manganese indium aluminum fluoride (MnInAlF6) (P312, #149) | r²SCAN+U | mh* (ab plane): 2.2 m_0 | hole eff. mass (c direction): 1.5 m_0
barium yttrium tungsten oxide (Ba2YWO6) (P4_2/m, #84) | r²SCAN+U | mh* (ab plane): 6.4 m_0 | hole eff. mass (c direction): 1.9 m_0
GeOF2 (Pnna, #52) | r²SCAN+rVV10 | mh* (∥ b): 4.7 m_0 | hole eff. mass (a direction): 11 m_0
ZnFeO(BO3) (Pmc21) | r²SCAN+U | mh* (∥ b): 5.8 m_0 | hole eff. mass (a direction): 9.5 m_0 | hole eff. mass (c direction): 11 m_0